Relaxed structures from a DFT study of one H2 molecule on free-standing graphene with a divacancy rebuilt as three pentagons and three heptagons

They can include metastable forms, forms that only their symmetry keeps from distorting, and reference structures, such as a clean host or a free molecule. Many lattices were held, and may come from another functional. Learned potentials proposed many of the starting structures, and made any amorphous part.

A sheet (70 C and 2 H atoms), relaxed in r2SCAN+rVV10:
72
Lattice="14.7365 0 0 -7.3683 12.7622 0 0 0 14" pbc="T T F"
C 1.49 0.008 5.45
C 8.483 9.397 5.45
C 7.197 10.069 5.449
C -4.946 11.565 5.449
C -0.002 0.004 5.451
C 3.75 0.701 5.451
C 6.211 0.71 5.453
C 8.707 0.717 5.453
C 11.258 0.726 5.453
C 2.419 1.205 5.451
C -0.746 1.299 5.452
C 4.961 1.409 5.452
C 7.447 1.419 5.453
C 9.956 1.424 5.454
C 12.481 1.503 5.454
C -0.174 2.702 5.453
C 2.358 2.659 5.452
C 4.905 2.813 5.453
C 7.391 2.838 5.453
C 9.849 2.851 5.454
C 12.254 2.908 5.454
C 1.115 3.377 5.453
C 3.613 3.435 5.452
C 6.135 3.534 5.453
C -1.276 3.603 5.454
C 8.608 3.559 5.453
C 11.036 3.603 5.454
C 1.16 4.851 5.453
C 3.627 4.871 5.453
C 6.122 4.949 5.453
C -1.268 5.006 5.454
C 8.584 4.992 5.453
C 11.017 5.034 5.454
C 2.397 5.581 5.453
C 4.865 5.611 5.453
C -2.498 5.739 5.454
C -0.024 5.659 5.454
C 7.351 5.687 5.452
C 9.785 5.752 5.453
C 2.418 7.023 5.453
C 4.871 7.035 5.452
C -0.015 7.085 5.454
C 7.344 7.116 5.452
C -2.503 7.164 5.453
C 9.765 7.193 5.452
C 3.649 7.741 5.453
C -1.246 7.824 5.454
C 1.217 7.782 5.454
C 6.101 7.768 5.451
C -3.741 7.903 5.453
C 8.528 7.922 5.451
C -1.23 9.238 5.453
C 1.241 9.214 5.454
C 3.669 9.172 5.453
C 6.094 9.172 5.451
C -3.753 9.339 5.452
C 0.024 9.935 5.454
C 2.482 9.923 5.454
C 4.888 9.869 5.453
C -2.464 9.96 5.452
C -5.009 10.117 5.45
C 5.114 11.272 5.453
C -2.405 11.364 5.452
C 0.081 11.355 5.453
C 2.589 11.351 5.454
C 6.624 11.482 5.451
C 3.889 12.05 5.453
C -3.617 12.071 5.45
C -1.157 12.062 5.453
C 1.338 12.058 5.454
H 7.954 11.186 8.289
H -6.106 11.021 8.551

A sheet (70 C and 2 H atoms), relaxed in r2SCAN+rVV10:
72
Lattice="14.7365 0 0 -7.3683 12.7622 0 0 0 14" pbc="T T F"
H -5.217 11.596 5.602
C -4.972 11.547 6.681
C -3.592 12.084 6.839
C -2.463 9.95 6.933
C -2.403 11.369 6.885
C -1.15 12.064 6.939
C 14.658 0.012 7.045
C 3.767 0.702 6.963
C 6.222 0.712 6.965
C 8.71 0.712 6.995
C 11.252 0.721 7.01
C 13.969 1.277 7.039
C 4.986 1.414 6.989
C 7.459 1.417 6.999
C 9.957 1.418 7.017
C 12.465 1.501 7.028
C 4.918 2.814 7.041
C 7.399 2.837 7.037
C 9.854 2.846 7.043
C 2.416 7.014 7.042
C -0.019 7.08 7.038
C 3.647 7.735 7.04
C -1.246 7.813 7.024
C 1.213 7.774 7.024
C -1.238 9.235 6.973
C 1.235 9.207 6.996
C 3.661 9.161 7.019
C 6.098 9.175 7.044
C -3.751 9.314 7
C 0.021 9.931 6.969
C 2.478 9.914 6.998
C 4.882 9.86 7.018
C -5 10.052 6.997
C 7.197 10.081 7.041
C 2.582 11.341 6.989
C 5.091 11.255 7
C 0.081 11.352 6.961
C 6.616 11.474 7.013
C 3.884 12.038 6.996
C 1.339 12.052 6.98
C 2.464 1.244 7.07
C -0.168 2.703 7.07
C 2.379 2.658 7.076
C 12.255 2.902 7.052
C 1.111 3.369 7.082
C 3.635 3.441 7.055
C 6.151 3.536 7.054
C -1.271 3.594 7.07
C 8.616 3.555 7.055
C 11.037 3.597 7.059
C 1.161 4.844 7.071
C 3.638 4.872 7.062
C 6.131 4.948 7.072
C -1.264 4.997 7.071
C 8.591 4.986 7.078
C 11.02 5.026 7.074
C 2.399 5.574 7.061
C 4.873 5.612 7.068
C -2.493 5.727 7.07
C -0.023 5.65 7.064
C 7.359 5.684 7.083
C 9.791 5.74 7.082
C 4.877 7.037 7.06
C -2.497 7.149 7.053
C 7.35 7.11 7.087
C 9.77 7.181 7.082
C 6.105 7.77 7.066
C -3.734 7.882 7.056
C 8.534 7.905 7.086
C 8.501 9.386 7.057
C 1.482 0 7.308
H -5.822 12.61 8.398

A sheet (70 C and 2 H atoms), relaxed in r2SCAN+rVV10:
72
Lattice="14.7365 0 0 -7.3683 12.7622 0 0 0 14" pbc="T T F"
C 1.487 0 5.196
C 3.747 0.693 5.199
C 6.208 0.702 5.199
C 8.704 0.709 5.199
C 11.255 0.718 5.198
C 2.416 1.197 5.198
C 13.988 1.291 5.197
C 4.958 1.401 5.199
C 7.445 1.411 5.199
C 9.953 1.416 5.199
C 12.478 1.495 5.198
C -0.177 2.693 5.198
C 2.355 2.651 5.198
C 4.902 2.805 5.199
C 7.388 2.83 5.199
C 9.846 2.843 5.199
C 12.251 2.9 5.199
C 1.112 3.369 5.198
C 3.61 3.427 5.199
C 6.132 3.526 5.199
C -1.279 3.595 5.199
C 8.605 3.551 5.199
C 11.033 3.595 5.2
C 1.157 4.843 5.199
C 3.624 4.863 5.199
C 6.119 4.941 5.199
C -1.271 4.997 5.199
C 8.581 4.984 5.199
C 11.013 5.026 5.2
C 2.394 5.573 5.199
C 4.862 5.602 5.199
C -2.501 5.731 5.199
C -0.027 5.651 5.199
C 7.348 5.679 5.199
C 9.782 5.744 5.199
C 2.415 7.015 5.199
C 4.868 7.027 5.199
C -0.018 7.077 5.199
C 7.341 7.108 5.199
C -2.506 7.156 5.199
C 9.762 7.185 5.199
C 3.646 7.733 5.199
C -1.249 7.816 5.199
C 1.214 7.773 5.199
C 6.098 7.76 5.199
C -3.744 7.895 5.199
C 8.525 7.914 5.199
C -1.233 9.23 5.199
C 1.238 9.206 5.199
C 3.666 9.164 5.199
C 6.091 9.164 5.199
C -3.756 9.331 5.198
C 8.48 9.389 5.198
C 0.021 9.927 5.199
C 2.479 9.915 5.199
C 4.885 9.861 5.199
C -2.467 9.952 5.198
C -5.012 10.109 5.198
C 7.194 10.061 5.198
C 0.078 11.347 5.199
C 2.586 11.343 5.199
C 5.111 11.264 5.198
C -2.408 11.356 5.199
C 6.621 11.474 5.197
C -4.949 11.557 5.197
C 1.336 12.05 5.199
C 3.886 12.042 5.198
C -3.62 12.063 5.198
C -1.16 12.054 5.199
C 7.362 12.759 5.194
H 0.286 0.02 8.093
H 0.265 0.23 8.806

A sheet (70 C and 2 H atoms), relaxed in r2SCAN+rVV10:
72
Lattice="14.7365 0 0 -7.3683 12.7622 0 0 0 14" pbc="T T F"
C 1.49 0.002 5.382
C 3.75 0.696 5.387
C 6.211 0.705 5.387
C 8.707 0.711 5.385
C 11.259 0.72 5.383
C 2.419 1.199 5.384
C -0.745 1.293 5.381
C 4.961 1.403 5.387
C 7.448 1.413 5.386
C 9.956 1.419 5.384
C 12.481 1.498 5.383
C -0.174 2.696 5.382
C 2.359 2.653 5.383
C 4.905 2.808 5.385
C 7.391 2.832 5.385
C 9.849 2.845 5.384
C 12.255 2.902 5.384
C 1.116 3.371 5.383
C 3.613 3.429 5.384
C 6.135 3.528 5.385
C -1.275 3.597 5.384
C 8.608 3.553 5.384
C 11.036 3.598 5.385
C 1.16 4.845 5.383
C 3.627 4.865 5.384
C 6.123 4.943 5.384
C -1.268 5 5.384
C 8.584 4.987 5.384
C 11.017 5.028 5.385
C 2.397 5.575 5.384
C 4.865 5.605 5.385
C -2.498 5.733 5.385
C -0.024 5.653 5.384
C 7.351 5.681 5.384
C 9.785 5.747 5.385
C 2.419 7.017 5.384
C 4.871 7.029 5.385
C -0.015 7.079 5.384
C 7.344 7.111 5.385
C -2.503 7.158 5.385
C 9.765 7.187 5.385
C 3.649 7.735 5.385
C -1.245 7.818 5.385
C 1.217 7.776 5.384
C 6.101 7.762 5.385
C -3.741 7.898 5.385
C 8.528 7.917 5.385
C -1.23 9.233 5.386
C 1.242 9.208 5.384
C 3.669 9.166 5.385
C 6.095 9.166 5.385
C -3.752 9.333 5.386
C 8.483 9.392 5.384
C 0.024 9.929 5.385
C 2.483 9.917 5.384
C 4.889 9.863 5.384
C -2.463 9.954 5.386
C -5.008 10.112 5.385
C 7.197 10.064 5.384
C 0.081 11.349 5.386
C 2.59 11.345 5.384
C 5.114 11.266 5.383
C -2.405 11.358 5.387
C 6.624 11.476 5.382
C -4.946 11.559 5.385
C 3.889 12.044 5.383
C -3.616 12.065 5.387
C -1.156 12.057 5.387
C 1.339 12.052 5.385
C 7.366 12.761 5.38
H 0.509 0.149 8.503
H 7.174 12.703 8.62
